Compound, Case, Theory, Remark, Log10 of the uptake rate on W(110) over that on Si3N4 (150 °C)
"bare W(110) vs. amorphous Si3N4, NH2 and NH densities 4.3 and 4.3 nm⁻²", "initial uptake of Mo(CO)6 after the inhibitor trimethoxy(propyl)silane (100 Pa; a full layer wherever it stays), 10 Pa precursor partial pressure", transition-state theory on r2SCAN+rVV10 (no better than guessing on published processes), "this method missed its lab check on sticking probabilities; first steps on ideal surfaces, not a film's selectivity; one patch of a glass that a learned potential made; the slab has a lower form; this approach missed its lab check on selectivity", 11.8